Simulation summary

1. 3R β-copper thiocyanate: DFT-r2SCAN clamped-ion dielectric permittivity ε(∞) 4.60, ε_0 − ε_∞ 0.75, n 2.14, linear birefringence 0.556, below-bandgap Fresnel reflectance 0.132, high-frequency polarizability α_∞ 8.83 Å³ per formula unit